lithium tin bromide LiSnBr3 (P2_1/m, monoclinic), (010) face, 4.3 Å thick film / optB88-vdW (remark: doubtful: it includes the strain energy of another functional's geometry) / surface energy: 0.20 J/m2
cesium hexabromotungstate(IV) (Fm-3m, cubic), (110) face, 11.2 Å thick film / mBEEF (remark: doubtful: it includes the strain energy of another functional's geometry) / surface energy: 0.13 J/m2
magnesium osmium oxide MgOsO4 (Cmmm, orthorhombic), (010) face, 16.2 Å thick film / r2SCAN / surface energy: 0.86 J/m2
Ir3Ga2Al intermetallic (P4/mmm, tetragonal), (110) face, 8.5 Å thick film / PET-MAD-S 1.6 (machine-learned potential) / surface energy: 1.73 J/m2